Simulation summary

| Compound | Symmetry | Functional | Lowest direct band-to-band transition energy minus band gap in DD-r2SCANH [eV] |
|---|---|---|---|
| corundum-type In2O3 | R-3c | DD-r2SCANH with spin-orbit coupling | 0.00 |
| PbZrO3 | Pbam | DD-r2SCANH with spin-orbit coupling | 0.00 |
| Cs2AgSbBr6 double perovskite | Fm-3m | DD-r2SCANH with spin-orbit coupling | 1.20 |
| KLiI2 | Pna21 | DD-r2SCANH with spin-orbit coupling | 0.00 |
| Cs3SbSe4 | R3c | DD-r2SCANH with spin-orbit coupling | 0.00 |
| Ba2ZnTeO6 | R-3m | DD-r2SCANH with spin-orbit coupling | 0.04 |
| LiBeSb | F-43m | DD-r2SCANH with spin-orbit coupling | 1.00 |
| Pb2ZrTiO6 | I4mm | DD-r2SCANH with spin-orbit coupling | 0.54 |
| NaSbTe2 | R-3m | DD-r2SCANH with spin-orbit coupling | 0.19 |
| BiSbSeS2 | R3m | DD-r2SCANH with spin-orbit coupling | 0.00 |
| chalcopyrite CdSiAs2 | - | DD-r2SCANH with spin-orbit coupling | 0.00 |
| CaCu2S2 | P-3m1 | DD-r2SCANH with spin-orbit coupling | 0.00 |